ordered In0.25Ga0.25Al0.5N in I-4, #82, neutral In on the Ga site, 40-atom cell, μ_i = μ_i(pure element) by GGA-PBE (remark: doubtful: it includes the strain energy of another functional's geometry) => defect formation enthalpy ΔH_f 1.4 eV
ordered In0.5Ga0.375Al0.125N in P3m1, #156, neutral vacancy on the In sublattice (site 2 of 4), 48-atom cell, μ_i = μ_i(pure element) by GGA-PBEsol => defect formation enthalpy ΔH_f 6.4 eV
CuO in P4_2/mmc, #131, neutral interstitial O, 32-atom supercell, Cu-rich conditions by r²SCAN (remark: doubtful: it includes the strain energy of another functional's geometry) => defect formation enthalpy ΔH_f 3.3 eV
ordered Sn0.2Si0.3Ge0.5 in Cm, #8, neutral Ge on the Si site (site 1 of 2), 30-atom cell, μ_i = μ_i(pure element) by PET-OMAD-S (machine-learned potential) => defect formation enthalpy ΔH_f -0.1 eV
byströmite (MgSb2O6), neutral Sb on the Mg site, 36-atom cell, μ_i = μ_i(pure element) by GGA-PBEsol (remark: doubtful: it includes the strain energy of another functional's geometry) => defect formation enthalpy ΔH_f 6.6 eV
spinel CdIn2O4 in Fd-3m, #227, neutral In on the Cd site, 28-atom cell, μ_i = μ_i(pure element) by MACE-MPA-0 (machine-learned potential) => defect formation enthalpy ΔH_f -0.5 eV
ordered Sn0.5Ge0.5P0.5As0.5 in Cm, #8, neutral vacancy on the Ge sublattice, 36-atom cell, μ_i = μ_i(pure element) by GGA-PBEsol => defect formation enthalpy ΔH_f 1.4 eV
CaAl2CGe in P3m1, #156, neutral vacancy on the Al sublattice (4-fold site), 30-atom cell, μ_i = μ_i(pure element) by MACE-MPA-0 (machine-learned potential) (remark: doubtful: it relaxed to a cell whose proportions differ from the given one's by over 8%) => defect formation enthalpy ΔH_f 0.7 eV
Si-II, neutral N interstitial, 32-atom cell, μ_i = μ_i(pure element) by PET-OMAD-S (machine-learned potential) => defect formation enthalpy ΔH_f 0.1 eV
monoclinic ZrO2 in P21/c, neutral Zr vacancy, 24-atom cell, Zr-rich by DFT-LDA (remark: doubtful: it includes the strain energy of another functional's geometry) => defect formation enthalpy ΔH_f 17.7 eV
Heusler LiPd2Ge, neutral vacancy on the Li sublattice, 32-atom cell, μ_i = μ_i(pure element) by GGA-PBEsol => defect formation enthalpy ΔH_f 1.3 eV
PbCdSeTe in R3m, #160, neutral Te on the Cd site, 28-atom cell, μ_i = μ_i(pure element) by GGA-PBEsol (remark: doubtful: it includes the strain energy of another functional's geometry) => defect formation enthalpy ΔH_f 1.7 eV